First-principles data

Calculations on MnNiSe2 (P-3m1) (at 2.5 GPa) with DFT (PBEsol) yield a lattice constant a of 3.597 Å, a lattice constant c of 5.479 Å, a density of 7.346 g/cm³, a mean distance to the nearest neighbour of 2.469 Å and a mean distance from the Mn site to its 8 nearest neighbours of 2.581 Å.